At the r2SCAN meta-GGA level, P42/mnm SnO2 containing 5.7×10²⁰ W atoms/cm³ in place of 2.08% of the Sn atoms (periodic array of neutral dopants, at the undoped r2SCAN lattice, no spin-orbit coupling) (remark: not checked against measurements) shows a mean energy of the majority-spin W d level in the conduction band (above the valence band edge) of 3.21 eV, a bottom of the majority-spin W d level in the conduction band (above the valence band edge) of 3.05 eV, a top of the majority-spin W d level in the conduction band (above the valence band edge) of 3.40 eV, a filling of the majority-spin W d level in the conduction band of 0.0 % and a share on W of the majority-spin W d level in the conduction band of 62 %.
According to LAK on r2SCAN geometries, β-Ga2O3 (C2/m) containing W_Ga defects at 6.3×10²⁰ cm⁻³ (1.67% of all Ga sites) (periodic array of neutral dopants, site beside 6 O, at the undoped r2SCAN lattice, site symmetry m, no spin-orbit coupling) (remark: not checked against measurements; dopant states pin the Fermi level, so the carrier count is an estimate) has a mean energy of the majority-spin W d level in the conduction band (above the valence band edge) of 3.47 eV, a bottom of the majority-spin W d level in the conduction band (above the valence band edge) of 3.42 eV, a top of the majority-spin W d level in the conduction band (above the valence band edge) of 3.52 eV, a filling of the majority-spin W d level in the conduction band of 96 % and a share on W of the majority-spin W d level in the conduction band of 78 %.